- BaVAs2O8 (space group C2/m, #12): r2SCAN smallest first-neighbour distance of vanadium 1.866 angstrom, first-shell V bond distance (max.) 1.949 angstrom
- ordered W0.5Mo0.5VSe4 (space group Cm, #8): r2SCAN+D3(BJ) smallest first-neighbour distance of vanadium 2.423 angstrom, first-shell V bond distance (max.) 2.497 angstrom